r2SCAN run on Ag-Cu compound Ag2Cu5 (space group R-3m), (0001) surface plane, 14.8 Å film finished: γ_surf = 0.83 J m-2
LDA run on copper aluminium diselenide(1 0 1) (space group P42/m), 12.5 Å film finished: CBM depth below vacuum = 3.67 eV
r2SCAN run on AgTeO3 (space group P21/m), Zn replacing Ag (Zn_Ag) (3-fold site), 25% Zn finished: length of lattice vector a = 5.351 Å, unit-cell edge length b = 7.536 Å, c = 6.929 Å, mean distance between the dopant and its 3 nearest neighbours = 1.984 Å, change in average atomic volume = 0.110 %
HSE06 run on Y3Rh3In2 (space group P63/mcm), neutral In-on-Rh antisite, 32-atom cell finished: N(E) within ~0.4 eV of E_F = 0.506 states/eV per atom
PBEsol run on CsICl6 (space group R-3m), (11-20) surface, 10.0 Å film finished: γ_surf = 0.02 J m-2
HSEsol run on dysprosium cobalt germanide (DyCo2Ge2) (space group I4/mmm) finished: net magnetization = 1.01 μ_B/atom
r2SCAN+SOC run on Sc-Co-Rh-Pt compound Sc3CoRh2Pt6 (space group C2/m) finished: net magnetization = 0.21 μ_B/atom
PET-OMAD-S (machine-learned potential) run on Sc-Ru-Ir compound Sc3Ru2Ir (space group P4/mmm) finished: elastic modulus C44 = 50.96 GPa, Poisson's ratio ν_H in the Hill approximation = 0.320, speed of sound (longitudinal, polycrystalline) = 4.993 km s⁻¹, polycrystalline transverse sound velocity = 2.571 km s⁻¹, Debye temperature derived from elastic moduli = 340.7 K